r2SCAN+rVV10 predicts that the reaction La-O + HCl → La-Cl + H-O of one molecule with one La-O bond in glassy La2Si2O7 (at one 2.43 Å La–O bond chosen for a low-energy transition state, attacked La bonded to 9 O, leaving O bonded to 1 Si and 2 La at 103° and 110° to that bond, in the product) (remark: a learned potential made the glass; other bonds change too; the molecule falls apart with no barrier; the attacked bond doesn't fully break) has an attacked-La Bader charge of 2.22 e, a Bader charge on the leaving O atom of -1.48 e, a net atomic charge of the molecule's Cl from Bader analysis of -0.75 e and an atoms-in-molecules (AIM) net charge of the transferred hydrogen of 0.65 e.